Simulation summary

monoclinic HfO2 (P21/c), interstitial Hf, net spin 0 μB at charge +4 and 1 μB at charge +3
functional: r2SCAN
remark: such energies were too low in their lab check
vertical photoluminescence energy for electron capture at charge +4: 1.30 eV
vertical electron photoionization energy of the defect in charge state +3: 2.90 eV